First-principles data

anatase TiO2 (I41/amd) with Zr on 3.12% of the Ti sites (9.1×10²⁰ cm⁻³), periodic array of neutral dopants, at the undoped r2SCAN lattice, no spin-orbit coupling by LAK on r2SCAN geometries (remark: not checked against measurements) → doped-to-undoped conduction band velocity ratio at the filling level for one electron per dopant, corrected for supercell band folding 1, spectral weight of the unfolded conduction band at the level corresponding to one electron per dopant 96 %, contribution of zirconium orbitals to the conduction band at the hypothetical Fermi surface for one electron per dopant 0.5 %, site-projected conduction-band weight (replaced atom, before doping, at the level reached with one electron per dopant) 3.0 %
hydroxylated m-HfO2(-111) slab carrying 2.3 terminal OH and 2.3 bridging OH groups per square nanometre, reaction O-H* + O-SiCl3* → (O)2SiCl2* + HCl (later ligand exchange; following O-H* + SiCl4 → O-SiCl3* + HCl; the grafted Si is bonded to two O of the surface), A_cell = 1.31 nm² by RPBE//r2SCAN+rVV10 (remark: not checked against measurements; other bonds change too) → ΔE_rxn (to separated products) 0.63 eV, reaction energy with the products still adsorbed 0.71 eV, energy cost of releasing the product molecule from the surface into the gas phase -0.07 eV
missing O atom at the (010) 180° domain wall of ferroelectric orthorhombic Hf0.5Zr0.5O2 (space group Pca2₁), with the tetragonal pattern kept and the polar layers in register, cations ordered in planes that alternate along c, at -1% biaxial strain across the polar axis, charge 0, defect at (0.25, 0.75, 0.25) of the non-polar parent's cell, 3-fold O site, one defect per 53 Å² of wall, wall moving with oxygen staying in its cation tetrahedron by r2SCAN on r2SCAN+rVV10 geometries (remark: not checked against measurements) → domain-wall propagation barrier in the absence of the defect, at equal wall area 0.116 eV
amorphous HfSiO4, reaction Si-O + NH3 → Si-NH2 + H-O of one molecule with one Si-O bond, at one 1.59 Å bond picked as typical, with the attacked Si bonded to 4 O, and the leaving O to 1 Si and 1 Hf at an angle of 157° to the bond by PBE0-D3(BJ) on r2SCAN+rVV10 geometries (remark: not checked against measurements; a learned potential made the glass; other bonds change too; the search is unsure in glasses with a metal) → pre-reaction complex (PRC) formation energy from the free gas molecule and the empty glass host -1.76 eV
wurtzite aluminum nitride, Al vacancy paired with Al-site B, charge -1, spin 1, about C1 symmetry, nucleus: Al with 4 N at 1.87 to 1.95 Å, 1.95 Å from the atom with the most spin by HSE (remark: the isotropic part lacks core polarization) → isotropic ²⁷Al HFCC -12.6 MHz, ²⁷Al anisotropic hyperfine constant b (A∥ = a + 2b) 0.40 MHz
tungstenite (tungsten disulfide) [P63/mmc], W vacancy, net magnetization 2 μB (q = -2), 1 μB (q = -3) by HSE (remark: the spin is unsure; an unsure charge correction) → mass-weighted structural difference ΔQ = (Σ m_i ΔR_i²)^½ between charge states -2 and -3 1.43 amu^½ Å, maximum atomic displacement between charge states -2 and -3 0.06 angstrom
amorphous InGaZnO_x (In/Ga/Zn molar ratio 5/1/6), O atom (bonded to 1 In and 3 Zn; 3.01 Å from the defect) at an O vacancy holding one H (charge -1; as H on metal; the missing O was bonded to 2 In and 1 Ga; nearest metals Ga at 1.6 Å, In at 1.7 Å, In at 2.4 Å, Zn at 3.3 Å and Zn at 3.7 Å) by HSE06 on r2SCAN geometries (remark: such values missed their lab check; a learned potential made the glass; it may ionize in a larger cell; metals trap two of the electrons, and in HSE06 such forms are almost never as stable as charge +1) → C_Q (e²qQ/h) of ¹⁷O 2.91 MHz
AlCl3* → AlCl2* + Cl* on a RhAl(110) slab (Al/Rh-terminated) with a preadsorbed Cl coverage of 5.9 nm⁻², slab cell with a surface area of 1.01 nm² by harmonic transition-state theory on rev-vdW-DF2 (remark: this method missed its lab check on clean surfaces' barriers; an adsorbed state may be short-lived; the saddle has no imaginary mode on a rigid slab; the layer rearranges into a higher form than its reference, and a lower one may exist; may be too fast, as any rise to the separated fragments isn't counted) → decadic logarithm of the forward rate coefficient in s⁻¹ at 200 °C 7.8, decadic logarithm of the forward rate coefficient in s⁻¹ at 300 °C 8.7, decadic logarithm of the forward rate coefficient in s⁻¹ at 400 °C 9.3
the reaction Si2Cl6* → SiCl2SiCl3* + Cl* on Si-terminated tetragonal MoSi2(112) precovered with 4.8 I per nm², 1.24 nm² cell by harmonic transition-state theory on RPBE//rev-vdW-DF2 (remark: the barrier may be too high, as the path starts above the reactants' lowest state; the surface itself rearranges; the layer rearranges into a higher form than its reference, and a lower one may exist; may be too fast, as any rise to the separated fragments isn't counted; the reactant is unbound in this method, so this means little) → decadic logarithm of the forward rate coefficient in s⁻¹ at 200 °C -27.0, decadic logarithm of the forward rate coefficient in s⁻¹ at 300 °C -20.3, decadic logarithm of the forward rate coefficient in s⁻¹ at 400 °C -15.5
a 4-atom Au cluster on β-Si3N4(10-10) with 4.5 NH2 and 4.5 NH per nm², lowest flat-lying form by r2SCAN+rVV10 (remark: may include a change of the surface itself) → minimum Au–Au distance within the cluster 2.54 angstrom, min. distance to a surface nitrogen atom 2.20 angstrom, net Bader charge of the cluster -0.36 e, μ_spin(cluster), Hirshfeld 0.0 μ_B, E_adh, frozen free-cluster reference (positive = bound) 4.25 eV
polar orthorhombic (Pca21) ZrO2 with Be on 3.12% of the cation sites and compensating vacancies on 1.56% of the O sites, (001) film at -2% biaxial strain, one quasi-random Zr31BeO63 cell, lowest unconstrained path found for polarization reversal in 32 formula units by GGA-PBEsol (remark: not checked against measurements) → polarization switching barrier 15.5 meV per formula unit
HfB2 [P6/mmm], O trapped at a vacancy of B by RPBE on rescaled r2SCAN geometries (remark: not checked against measurements) → log10 of the vacancy concentration per host atom required to trap 50% of the O at 100 °C -39.6, log10 of the vacancy concentration per host atom required to trap 50% of the O at 400 °C -22.3, log10 of the vacancy concentration per host atom required to trap 50% of the O at 800 °C -14.3
free-standing HfO2 slab (parent phase: monoclinic P21/c, orientation: (001), cation layers: 6), 2×1 surface cell, unpassivated surfaces, 1 La_Hf and 1 F_O co-doping per 53 Å² supercell, dopants in the next-to-outermost cation layer by r2SCAN+rVV10 (remark: not checked against measurements; includes a lasting rearrangement of the host) → ECN_av(La) 6.2, average bond length d_avg at the La site 2.383 angstrom, average Bader charge on the lanthanum atoms 2.18 e, mean number of cations bound to F 3, average bond length d_avg at the F site 2.290 angstrom, average Bader charge on the fluorine atoms -0.81 e
atomic I adsorbed on Co/Si-terminated CoSi(100) precovered with 0.6 iPr-dad per nm², 1.56 nm² cell, iPr-dad: 1,4-diisopropyl-1,4-diazabutadiene by RPBE//rev-vdW-DF2 (remark: the same calculation in rev-vdW-DF2 missed its lab check on clean surfaces) → binding energy to the surface (negative if bound) -2.22 eV
TiN/o-Hf0.5Zr0.5O2/TiN stack in short circuit ((001)-oriented Pca2_1 film, Ti-terminated (111) electrodes), 8 cation planes, ordered alloy model, TiN in the rock-salt structure strained to fit the film, abrupt interfaces with a single polar domain, P counted from cubic fluorite, top-interface first electrode plane with its metal swapped for W, polarized away from the top interface by LDA on r2SCAN+rVV10 geometries (remark: not checked against measurements; the film became distorted at an interface) → out-of-plane electric field E_z inside the film (negative if antiparallel to P) -4.4 MV/cm
amorphous InGaZnO_x (In/Ga/Zn molar ratio 4/1/1), O atom (bonded to 2 In and 1 Ga; 3.69 Å from the defect) at interstitial H (charge -1; as a hydroxyl; nearest metals Zn at 2.5 Å, In at 2.5 Å, In at 2.7 Å, In at 2.8 Å and In at 3.0 Å) by LAK on r2SCAN geometries (remark: such values missed their lab check; a learned potential made the glass; metals trap two of the electrons, and in HSE06 such forms are almost never as stable as charge +1; includes a lasting rearrangement of the glass) → C_Q (e²qQ/h) of ¹⁷O 2.90 MHz
clean (101)-oriented anatase-type TiO2 surface, C atom (bonded to H and 2 C) of intact adsorbed pyrrole, 0.86 nm⁻² coverage by HSE06 ΔSCF on r2SCAN+rVV10 geometries → binding energy E_b of the carbon 1s level with respect to the vacuum level of the surface without adsorbates (calibrated to one measured line) 289.55 eV
amorphous InGaZnO_x (In/Ga/Zn molar ratio 2/1/2), O atom (bonded to 1 In and 2 Ga; 3.09 Å from the defect) at an O vacancy (charge +2; the missing O was bonded to 2 In, 1 Ga and 1 Zn; nearest metals Zn at 2.0 Å, Ga at 2.5 Å, In at 2.6 Å, In at 2.7 Å and Ga at 2.8 Å) by r²SCAN (remark: such values missed their lab check; a learned potential made the glass) → C_Q (e²qQ/h) of ¹⁷O 6.21 MHz, quadrupole asymmetry parameter η 0.31
amorphous In-Ga-Zn oxide (In:Ga:Zn = 2:1:3), O atom (bonded to 2 In and 1 Ga; 2.96 Å from the defect) at an O vacancy (charge 0; the missing O was bonded to 3 In and 1 Zn; nearest metals In at 1.9 Å, Zn at 2.3 Å, In at 2.4 Å, In at 2.5 Å and Zn at 2.8 Å) by r²SCAN (remark: such values missed their lab check; a learned potential made the glass; it may ionize in a larger cell) → C_Q (e²qQ/h) of ¹⁷O 4.51 MHz, quadrupole asymmetry parameter η 0.52
silicon carbide (SiC) [F-43m], boron on the silicon site at the undissociated screw dislocation, Burgers vector 1/2⟨110⟩, line along ⟨110⟩, core structure: glide set, reconstructed with a double period, one defect per 12.3 Å of line by r²SCAN (remark: this method missed its lab check in Si) → E_b to the dislocation (E_b > 0 attractive), E_F − E_VBM = 0.28 eV 2.51 eV, E_b to the dislocation (E_b > 0 attractive), E_F − E_VBM = 1.72 eV 0.64 eV
8-formula-unit perovskite BaTiO3 cell containing 2 Gd in place of Ba and 1 vacant Ba site, stress-free P4mm structure, most stable ordering found, pseudocubic frame with a ≤ b ≤ c by GGA-PBEsol (remark: the same calculation in r2SCAN+rVV10 missed its lab check; functionals give different forms of the perovskite cell; the cell is polar, so this may be a frozen ferroelectric's response) → soft-mode frequency (E ∥ a) 184 cm-1, b-axis soft-mode frequency 184 cm-1, wavenumber of the soft transverse optical phonon polarised along c 169 cm-1, soft-mode dielectric strength normalised to the sum over all polar phonons (E ∥ a) 0.29, proportion of the ionic dielectric response along b arising from the soft phonon 0.29, Δε_soft/ε_ion along c 0.27
amorphous-phase Si2N2O, reaction Si-N + H2S → Si-SH + H-N of one molecule with one Si-N bond, at one 1.69 Å bond picked as typical, with the attacked Si bonded to 3 N and 1 O, and the leaving N to 3 Si at angles of 121° and 139° to the bond, at the transition state by r2SCAN+rVV10 (remark: a learned potential made the glass; other bonds change too; the attacked bond doesn't fully break) → net Bader charge of the silicon atom under attack 3.05 e, Bader charge of the leaving nitrogen -2.21 e, q_Bader(S of the molecule) -0.58 e, Bader charge on the transferred H atom 0.32 e
equilibrium in water between reactants [Au(C2H3N3)(H2O)]⁺ + C2H3N3 and products [Au(C2H3N3)2]⁺ + H2O, ligand, in any protonation state: 1,2,4-triazole by PBE0-D3(BJ)/SMD//B3LYP-D4 with 12 explicit outer waters (remark: the same calculation in ωB97M-V/SMD missed its lab check; the method's mean absolute error on like measurements is 3.3 log units) → decadic logarithm of the complexation constant at 25 °C 7.5
the reaction SiH2Cl2* → SiHCl2* + H* on Si-terminated tetragonal WSi2(112) precovered with 9.6 CO per nm², 1.24 nm² cell by harmonic transition-state theory on optB88-vdW//rev-vdW-DF2 (remark: the same calculation in rev-vdW-DF2 missed its lab check on clean surfaces' barriers; the surface itself rearranges; the layer rearranges into a lower form than its reference; the layer has a lower arrangement that the search missed; counts from the reactant's rearranged layer; the top may be too high, as its layer is in a higher form than the reactant's; the search may have missed a lower arrangement of the layer; may include a further rebuilding of the surface; the layer is metastable; only an estimate, as no saddle converged) → decadic logarithm of the forward rate coefficient in s⁻¹ at 200 °C -10.3, decadic logarithm of the forward rate coefficient in s⁻¹ at 300 °C -6.5, decadic logarithm of the forward rate coefficient in s⁻¹ at 400 °C -3.9
excess chlorine atom in a-Ta75Si25, in one cell, at the highest saddle of the easiest endless path, with nearby atoms Si 2.34, Ta 2.37, Ta 2.38, Ta 2.40, Ta 2.80 Å away by r²SCAN (remark: a learned potential made the glass) → partial charge on chlorine from Bader analysis -1.05 e, partial atomic volume Ω_Cl (rough estimate) 18.0 Å3, maximum host-atom displacement (Si atom) 1.41 angstrom
β-Ga2O3 [C2/m], Ca on Ga's site next to interstitial H, charge 0, on the Ga site with 6 O at 1.94 to 2.07 Å, atom: O with 1 H at 1.01 Å, 2 Ga at 1.90 to 2.07 Å and 1 Ca at 2.32 Å, 1.0 Å from the defect by r²SCAN → O Bader charge q (ground state) -1.36 e, change in O Bader charge relative to the perfect crystal -0.06 e
gaseous RuOF, name: fluorooxoruthenium by binary-encounter-Bethe (BEB) theory on G0W0 levels//ωB97X-D3(BJ) (remark: not checked against measurements; a ground state's spin is unsure) → k_iz (Maxwellian, T_e = 2 eV) 2.4e-16 m³/s, k_iz (Maxwellian, T_e = 3 eV) 1.8e-15 m³/s, k_iz (Maxwellian, T_e = 5 eV) 1.1e-14 m³/s, k_iz (Maxwellian, T_e = 10 eV) 5.4e-14 m³/s
amorphous In-Ga oxide (In:Ga = 1:1), Ga atom (neighbours O at 1.84, 1.89, 1.91 and 2.24 Å; H at 1.66 Å; nearest metal Ga at 2.98 Å; 1.66 Å from the defect) at an O vacancy holding one H (charge +1; as H on metal; the missing O was bonded to 2 In and 1 Ga; nearest metals Ga at 1.7 Å, In at 2.2 Å, In at 2.3 Å, In at 3.6 Å and In at 3.7 Å) by HSE06 on r2SCAN geometries (remark: such values missed their lab check; a learned potential made the glass) → gallium-71 quadrupolar coupling C_Q -16.6 MHz, quadrupole asymmetry parameter η 0.76
reaction AlH3(N(CH3)3)* → AlH3* + N(CH3)3* on Mo(110) precovered with 2.3 acac per nm², 1.75 nm² cell, acac: acetylacetonate by harmonic transition-state theory on r2SCAN+rVV10//rev-vdW-DF2 (remark: the same calculation in rev-vdW-DF2 missed its lab check on clean surfaces' barriers; the layer has a lower arrangement that the search missed; only an estimate, as no saddle converged; may be too fast, as any rise to the separated fragments isn't counted) → log10 of the reactive sticking probability at 300 °C, assuming no blocking by the layer 0.0
a-InGaZnO4, initially bare, with O swapped for 2 Cl at 0.9 nm⁻², recoil ejection of ZnCl from the surface, E_kick = 12.04 eV away from the surface along its normal, on ZnCl as a whole incl. bridging ligands, single run, 2 Zn-O, 1 Zn-Cl and 1 Cl-Zn anchoring bonds, Zn 1.37 Å below the topmost atom, 1.16 nm² cell, 0 K by r2SCAN molecular dynamics (remark: a learned potential made the glass) → potential energy change at 10.55 fs 0.68 eV, potential energy change at 22.09 fs 1.65 eV, potential energy change at 34.09 fs 2.64 eV, potential energy change at 47.01 fs 3.65 eV, potential energy change at 61.13 fs 4.49 eV, potential energy change at 75.32 fs 4.94 eV
diffusion of the pair of substitutional Mo and a vacancy on Al sites along the Σ5 (310)[001] symmetric tilt grain boundary in L12 Al3Sc by r²SCAN (remark: not checked against measurements) → ΔE_seg (reference: same defect in bulk Al3Sc, negative = segregation favored) -2.63 eV
HZO (HfZrO4) [Pc], interstitial H atom paired with Hf-site Ta, ordered alloy, ground-state structure in each charge state by r²SCAN (remark: the supercell may bias an open shell's anisotropy; not checked against measurements) → dΔE_f/dε for (001) in-plane biaxial strain (positive in tension), q = -1, ε_F = 0 at the VBM 54 meV/%, slope of defect formation energy vs. tensile strain, uniaxial stress along [100], charge -1, Fermi level at the valence band edge 46 meV/%